First-principles data

## amorphous multicomponent oxide with In, Ga and Zn cations in a mole ratio of 2:3:1, O vacancy holding one H (charge 0; as H on metal; the missing O was bonded to 2 In, 1 Ga and 1 Zn; nearest metals In at 2.0 Å, Zn at 2.2 Å, Ga at 2.4 Å, In at 2.9 Å and Ga at 3.5 Å)
LAK on r2SCAN geometries results
remark: not checked against measurements; a learned potential made the glass; it may ionize in a larger cell; this form is never the stable one in HSE06
overall ESR hyperfine broadening from In, Ga and H nuclei (standard deviation σ): 95.2 mT
standard deviation of the full EPR spectrum due to In, Ga and H hyperfine splittings excluding the largest-contributing nucleus: 65.3 mT
spin participation number divided by the number of atoms in the cell (N ≈ 170): 0.039

## amorphous multicomponent oxide with In, Ga and Zn cations in a mole ratio of 1:4:1, O vacancy holding one H (charge 0; as H on metal; the missing O was bonded to 3 Ga and 1 Zn; nearest metals Ga at 1.7 Å, Ga at 1.9 Å, Ga at 2.5 Å, Zn at 2.7 Å and Ga at 3.6 Å)
r²SCAN results
remark: not checked against measurements; a learned potential made the glass; it may ionize in a larger cell; this form is never the stable one in HSE06
overall ESR hyperfine broadening from In, Ga and H nuclei (standard deviation σ): 642.4 mT
standard deviation of the full EPR spectrum due to In, Ga and H hyperfine splittings excluding the largest-contributing nucleus: 28.5 mT
spin participation number divided by the number of atoms in the cell (N ≈ 170): 0.034

## InGaZnO4 in a low-density amorphous state at 5.53 g/cm³, O vacancy holding one H (charge 0; as H on metal; the missing O was bonded to 1 In, 1 Ga and 1 Zn; nearest metals Ga at 1.7 Å, Zn at 2.2 Å, In at 2.3 Å, Ga at 2.8 Å and Ga at 3.3 Å)
r²SCAN results
remark: not checked against measurements; a learned potential made the glass; it may ionize in a larger cell; this form is never the stable one in HSE06
overall ESR hyperfine broadening from In, Ga and H nuclei (standard deviation σ): 706.9 mT
standard deviation of the full EPR spectrum due to In, Ga and H hyperfine splittings excluding the largest-contributing nucleus: 41.0 mT
spin participation number divided by the number of atoms in the cell (N ≈ 170): 0.039

## a-In-Zn-O (cation ratio In:Zn = 1:3), O vacancy holding one H (charge 0; as H on metal; the missing O was bonded to 4 Zn; nearest metals Zn at 1.9 Å, Zn at 2.1 Å, Zn at 2.1 Å, Zn at 2.7 Å and Zn at 3.3 Å)
r²SCAN results
remark: not checked against measurements; a learned potential made the glass; the structure isn't a minimum in HSE06; it may ionize in a larger cell; this form is never the stable one in HSE06
overall ESR hyperfine broadening from In, Ga and H nuclei (standard deviation σ): 16.9 mT
standard deviation of the full EPR spectrum due to In, Ga and H hyperfine splittings excluding the largest-contributing nucleus: 11.6 mT
spin participation number divided by the number of atoms in the cell (N ≈ 150): 0.067

## amorphous multicomponent oxide with In, Ga and Zn cations in a mole ratio of 5:1:3, O vacancy with one H 2.3 Å away (charge 0; as H on metal; the missing O was bonded to 3 In and 1 Zn; the metals nearest to the vacant site are In at 1.9 Å, In at 2.0 Å, In at 2.7 Å, Zn at 2.7 Å and In at 3.4 Å)
HSE06 on r2SCAN geometries results
remark: not checked against measurements; a learned potential made the glass; the structure isn't a minimum in HSE06; this form is never the stable one in HSE06
overall ESR hyperfine broadening from In, Ga and H nuclei (standard deviation σ): 209.2 mT
standard deviation of the full EPR spectrum due to In, Ga and H hyperfine splittings excluding the largest-contributing nucleus: 134.4 mT
spin participation number divided by the number of atoms in the cell (N ≈ 170): 0.052

## amorphous Ga-Zn oxide (Ga:Zn = 1:5), O vacancy (charge +1; the missing O was bonded to 1 Ga and 3 Zn; nearest metals Ga at 1.7 Å, Zn at 2.0 Å, Zn at 2.6 Å, Zn at 2.8 Å and Ga at 3.2 Å)
LAK on r2SCAN geometries results
remark: not checked against measurements; a learned potential made the glass; this form is never the stable one in HSE06
overall ESR hyperfine broadening from In, Ga and H nuclei (standard deviation σ): 82.2 mT
standard deviation of the full EPR spectrum due to In, Ga and H hyperfine splittings excluding the largest-contributing nucleus: 1.5 mT
spin participation number divided by the number of atoms in the cell (N ≈ 150): 0.043

## a-In2O3, O vacancy holding one H (charge 0; as H on metal; the missing O was bonded to 4 In; nearest metals In at 2.4 Å, In at 2.5 Å, In at 2.5 Å, In at 2.5 Å and In at 2.6 Å)
r²SCAN results
remark: not checked against measurements; a learned potential made the glass; it may ionize in a larger cell; this form is never the stable one in HSE06
overall ESR hyperfine broadening from In, Ga and H nuclei (standard deviation σ): 341.0 mT
standard deviation of the full EPR spectrum due to In, Ga and H hyperfine splittings excluding the largest-contributing nucleus: 55.5 mT
spin participation number divided by the number of atoms in the cell (N ≈ 180): 0.048

## a-Ga2O3, O vacancy holding one H (charge 0; as H on metal; the missing O was bonded to 3 Ga; nearest metals Ga at 1.9 Å, Ga at 2.1 Å, Ga at 2.3 Å, Ga at 3.1 Å and Ga at 3.1 Å)
LAK on r2SCAN geometries results
remark: not checked against measurements; a learned potential made the glass; this form is never the stable one in HSE06
overall ESR hyperfine broadening from In, Ga and H nuclei (standard deviation σ): 157.6 mT
standard deviation of the full EPR spectrum due to In, Ga and H hyperfine splittings excluding the largest-contributing nucleus: 19.0 mT
spin participation number divided by the number of atoms in the cell (N ≈ 180): 0.027